Simulation summary

Within r2SCAN meta-GGA, amorphous Al18Nb6W76 (remark: a learned potential made the glass; some cells are partly ordered; this method failed its lab check) is found to have an overall thermal conductivity λ at room temperature of 4.98 W/mK, an electronic contribution to the thermal conductivity at room temperature of 4.47 W/mK and a lattice thermal conductivity at room temperature of 0.51 W/mK.
Within r2SCAN meta-GGA, amorphous Zr53B25Nb22 (remark: a learned potential made the glass; this method failed its lab check) is found to have an overall thermal conductivity λ at room temperature of 4.93 W/mK, an electronic contribution to the thermal conductivity at room temperature of 4.37 W/mK and a lattice thermal conductivity at room temperature of 0.57 W/mK.
amorphous Al26Ti47Zr27 was studied in r2SCAN meta-GGA (remark: a learned potential made the glass; some cells are partly ordered; this method failed its lab check), where its overall thermal conductivity λ at room temperature equals 4.49 W/mK, its electronic contribution to the thermal conductivity at room temperature equals 3.85 W/mK and its lattice thermal conductivity at room temperature equals 0.64 W/mK.
Within r2SCAN meta-GGA, amorphous Ti50Al50 (remark: a learned potential made the glass; some cells are partly ordered; this method failed its lab check) is found to have an overall thermal conductivity λ at room temperature of 4.31 W/mK, an electronic contribution to the thermal conductivity at room temperature of 3.44 W/mK and a lattice thermal conductivity at room temperature of 0.87 W/mK.
amorphous Si32W68 was studied in r2SCAN meta-GGA (remark: a learned potential made the glass; this method failed its lab check), where its overall thermal conductivity λ at room temperature equals 4.82 W/mK, its electronic contribution to the thermal conductivity at room temperature equals 4.32 W/mK and its lattice thermal conductivity at room temperature equals 0.50 W/mK.
amorphous Mo36W64 was studied in r2SCAN meta-GGA (remark: a learned potential made the glass; some cells are partly ordered; this method failed its lab check), where its overall thermal conductivity λ at room temperature equals 6.71 W/mK, its electronic contribution to the thermal conductivity at room temperature equals 6.09 W/mK and its lattice thermal conductivity at room temperature equals 0.61 W/mK.
amorphous B25Ir14Si5Zr56 was studied in r2SCAN meta-GGA (remark: a learned potential made the glass; this method failed its lab check), where its overall thermal conductivity λ at room temperature equals 3.96 W/mK, its electronic contribution to the thermal conductivity at room temperature equals 3.49 W/mK and its lattice thermal conductivity at room temperature equals 0.47 W/mK.
amorphous Al19Mg60Ni21 was studied in r2SCAN meta-GGA (remark: a learned potential made the glass; this method failed its lab check), where its overall thermal conductivity λ at room temperature equals 8.62 W/mK, its electronic contribution to the thermal conductivity at room temperature equals 7.94 W/mK and its lattice thermal conductivity at room temperature equals 0.68 W/mK.
amorphous W50Mo31Si19 was studied in r2SCAN meta-GGA (remark: a learned potential made the glass; this method failed its lab check), where its overall thermal conductivity λ at room temperature equals 5.28 W/mK, its electronic contribution to the thermal conductivity at room temperature equals 4.76 W/mK and its lattice thermal conductivity at room temperature equals 0.52 W/mK.
amorphous Ti38Zr62 was studied in r2SCAN meta-GGA (remark: a learned potential made the glass; some cells are partly ordered; this method failed its lab check), where its overall thermal conductivity λ at room temperature equals 5.29 W/mK, its electronic contribution to the thermal conductivity at room temperature equals 4.62 W/mK and its lattice thermal conductivity at room temperature equals 0.66 W/mK.
Within r2SCAN meta-GGA, amorphous B26W74 (remark: a learned potential made the glass; this method failed its lab check) is found to have an overall thermal conductivity λ at room temperature of 5.23 W/mK, an electronic contribution to the thermal conductivity at room temperature of 4.67 W/mK and a lattice thermal conductivity at room temperature of 0.56 W/mK.
Within r2SCAN meta-GGA, amorphous P24Ta15Ti46Zr15 (remark: a learned potential made the glass; this method failed its lab check) is found to have an overall thermal conductivity λ at room temperature of 4.22 W/mK, an electronic contribution to the thermal conductivity at room temperature of 3.70 W/mK and a lattice thermal conductivity at room temperature of 0.52 W/mK.
amorphous B35Ni50W15 was studied in r2SCAN meta-GGA (remark: a learned potential made the glass; this method failed its lab check), where its overall thermal conductivity λ at room temperature equals 4.91 W/mK, its electronic contribution to the thermal conductivity at room temperature equals 4.27 W/mK and its lattice thermal conductivity at room temperature equals 0.64 W/mK.
Within r2SCAN meta-GGA, amorphous P18Pt8W74 (remark: a learned potential made the glass; this method failed its lab check) is found to have an overall thermal conductivity λ at room temperature of 5.00 W/mK, an electronic contribution to the thermal conductivity at room temperature of 4.46 W/mK and a lattice thermal conductivity at room temperature of 0.53 W/mK.
Within r2SCAN meta-GGA, amorphous W50Nb32Ni18 (remark: a learned potential made the glass; some cells are partly ordered; this method failed its lab check) is found to have an overall thermal conductivity λ at room temperature of 6.25 W/mK, an electronic contribution to the thermal conductivity at room temperature of 5.66 W/mK and a lattice thermal conductivity at room temperature of 0.60 W/mK.
Within r2SCAN meta-GGA, amorphous Ta34Zr66 (remark: a learned potential made the glass; some cells are partly ordered; this method failed its lab check) is found to have an overall thermal conductivity λ at room temperature of 5.87 W/mK, an electronic contribution to the thermal conductivity at room temperature of 5.36 W/mK and a lattice thermal conductivity at room temperature of 0.52 W/mK.